First-principles data

Calculations on the (11-20) surface of Y2AsSb [P63/mmc] (8.3 Å film) with r2SCAN yield a surface energy per unit area of 1.1 J m-2.
Calculations on Sn<sub>8</sub>AgPd<sub>2</sub> [C2/m, #12] with r2SCAN yield a V/N of 24 Å3/atom.